## β-CuBr (space group P63mc)
HSE06 results
calculated smallest valence-to-conduction band gap at the same k-point: 2.196 eV
observed: CuBr (F-43m): band gap = 3.0 eV (approximate)

## rhombohedral Na2TiWO6 (space group R3), -0.5% [11-20] uniaxial strain
GGA-PBE results
calculated smallest valence-to-conduction band gap at the same k-point: 2.191 eV

## cubic Na2O (space group Fm-3m)
B3LYP results
calculated smallest valence-to-conduction band gap at the same k-point: 3.709 eV

## orthorhombic GaAlBN3 (space group Cmcm)
PBE0@PBE results
calculated smallest valence-to-conduction band gap at the same k-point: 4.278 eV

## AlS, 2D form, at the lattice parameters of AlSe
GGA-PBEsol results
calculated smallest valence-to-conduction band gap at the same k-point: 2.571 eV

## monoclinic W2S3Se (space group Cm)
PBE0 results
calculated smallest valence-to-conduction band gap at the same k-point: 2.733 eV

## RbSrLaTeO6 (space group F-43m), -1.6% biaxial strain in the (111) plane
GGA-PBE results
remark: doubtful: the cells may differ in a second way, such as a distortion that only some of them made, so their differences needn't come from the stated change
calculated smallest valence-to-conduction band gap at the same k-point: 3.072 eV

## tetragonal HfZrO4 (space group P-4m2), biaxially strained by -1.5% in the (001) plane
HSE06@PBE results
calculated smallest valence-to-conduction band gap at the same k-point: 6.466 eV

## rutile ZnF2 (space group P4_2/mnm), -1.5% [001] uniaxial strain
LDA results
calculated smallest valence-to-conduction band gap at the same k-point: 3.340 eV
observed: unstrained ZnF2 (P42/mnm): band gap = 7.0 eV

## rhombohedral InLiH2F2 (space group R3m), under 4 GPa
GGA-PBEsol results
calculated smallest valence-to-conduction band gap at the same k-point: 2.724 eV

## WMoS4, 2D form
HSE06 results
calculated smallest valence-to-conduction band gap at the same k-point: 2.233 eV

## CaB2SnO6 (space group R-3)
HSE06@PBE results
calculated smallest valence-to-conduction band gap at the same k-point: 6.140 eV